First-principles data

HSE predicts that MgScNO (space group No. 123) has a lattice parameter a of 3.112 angstrom, a c-axis length of 4.360 angstrom, a crystal density of 3.905 g/cm³ and an average distance from each atom to its closest neighbor of 2.180 angstrom.
GGA-PBEsol gives Ga6P3SbAs2 (space group No. 8) an incompressibility of 72 GPa.
GGA-PBEsol predicts that MgIn2Se4 (magnesium indium selenide) (space group No. 121) ((110)-plane biaxial strain: +1.6%) has a volume of 28.4 Å^3/atom.
HSE predicts that intermetallic SrIrZnCd (space group No. 8) has a calculated band-gap energy of 0.00 eV.
HISS gives Ta2NbC2 (tantalum niobium carbide) (space group No. 15) a density of states within about 0.2 eV of the Fermi energy of 0.289 states/eV per atom.
PET-OMat-S+D3(BJ) (machine-learned potential) predicts that ordered Cd0.5Mg0.5S0.75Se0.25 (space group No. 160) (remark: without LO-TO splitting) has a maximum zone-center phonon frequency (no LO-TO splitting) of 378 cm-1.
DFT-LDA gives TiGaB (titanium gallium boride) (space group No. 187) (+1% biaxial strain in (0001), no Poisson relaxation) (remark: without LO-TO splitting) a maximum zone-center phonon frequency (no LO-TO splitting) of 623 cm-1.
B3PW91 predicts that Sr3Sc2O5Se (space group No. 123) (using the Sr3Sc2O5Te cell parameters) has a calculated band-gap energy of 4.24 eV.
GGA-PBEsol predicts that BaSbO3 (space group No. 148) has a highest zone-center phonon frequency of the computed cell of 568.2 cm-1.
GGA-PBEsol gives ordered Rb0.5K0.5PF4 (space group No. 5) (using the RbKAs2F8 cell parameters) (remark: doubtful: two programs disagree under PBEsol) a calculated band-gap energy of 4.64 eV.
HSE gives NbWTiO9 (niobium tungsten titanium oxide) (space group No. 156) a heat of formation of -1.92 eV per atom.
GGA-PBEsol gives Ra3CaO4 (radium calcium oxide) (space group No. 65) a calculated lowest direct band-gap energy E_dir of 1.425 eV.